Simulation summary

When a lanthanum-on-hafnium substitution neighboring the oxygen vacancy in HfSiO₄ (hafnium orthosilicate) [I4₁/amd, no. 141] (charge -1, atom: Si with 3 O at 1.67 to 1.69 Å, 1.4 Å from the defect) is calculated with PBEsol ΔSCF on r2SCAN geometries (remark: such values missed their lab check; the frozen core may make Si's shifts 10 to 20% too large), the core-level Si 2p binding-energy shift (relative to the perfect crystal) is -1.45 eV.
When a Si atom (bonded to 3 O at 1.62 to 1.64 Å and 1 C at 1.96 Å; 1.0 Å from the defect's centre; 1.4 Å into the amorphous SiO2 from the interface at the C face (000-1) of 4H-SiC) at an O vacancy (charge 0; 0.6 Å into the amorphous SiO2 from the interface at the C face (000-1) of 4H-SiC) in a stack of nitrided SiO₂ layer on the basal faces of 4H-SiC is calculated with HSE06 ΔSCF (remark: atoms' shifts narrowly missed their lab check; one small model of the interface; a lower structure may be missing; the frozen core made Si's shifts 12% too large in test molecules), the core-level Si 2p binding-energy shift (relative to the same atom without the defect) is -0.04 eV.
We ran HSE06 ΔSCF on a Si atom (bonded to 1 O at 1.61 Å, 1 Cl at 2.06 Å and 2 Ge at 2.36 Å; bonded to the added Cl; 0.4 Å into the Si0.75Ge0.25 from the Si0.75Ge0.25/SiO2 interface at the channel's lower face) at a Si dangling bond (backed by two Ge and one O) with added Cl (charge 0; 0.5 Å into the amorphous SiO2 from the Si0.75Ge0.25/SiO2 interface at the channel's lower face) in a stack of HfO₂/SiO₂/Si₀.₇₅Ge₀.₂₅(001) (channel strained to Si) (remark: atoms' shifts narrowly missed their lab check; one small model of the interface; the alloy is an ordered stand-in; the frozen core made Si's shifts 12% too large in test molecules) and found that its core-level Si 2p binding-energy shift (relative to the same atom without the defect) is 0.70 eV.
We ran HSE06 ΔSCF on a Si atom (bonded to 1 F at 1.58 Å, 2 O at 1.64 to 1.66 Å and 1 N at 1.76 Å; bonded to the added F; 2.5 Å into the amorphous Si4O5N2 from the interface) at an O vacancy with added 2 F (charge 0; 1.5 Å into the amorphous Si4O5N2 from the interface) in a stack of Si₄O₅N₂/Si(001) (remark: atoms' shifts narrowly missed their lab check; one small model of the interface; the frozen core made Si's shifts 12% too large in test molecules; includes this model's interface dipole) and found that its core-level Si 2p binding-energy shift (relative to the mean line inside the Si without the defect) is 4.35 eV.
When a Si atom (bonded to 3 O at 1.62 to 1.65 Å and 1 Si at 2.43 Å; 1.4 Å from the defect's centre; 4.4 Å into the amorphous SiO2 from the interface) at an O vacancy (charge 0; 3.4 Å into the amorphous SiO2 from the interface) in a stack of SiO2 on Si(110) is calculated with PBEsol ΔSCF on HSE06 geometries (remark: atoms' shifts narrowly missed their lab check; one small model of the interface; the frozen core made Si's shifts 12% too large in test molecules), the core-level Si 2p binding-energy shift (relative to the same atom without the defect) is -0.59 eV, the initial-state part of the Si 2p shift (relative to the same atom without the defect) is -0.11 eV and the final-state (screening) part of the Si 2p shift (relative to the same atom without the defect) is -0.48 eV.